Simulation summary

HSE gives Li2CuVS4 (P-42m) a calculated least direct gap of 2.66 eV.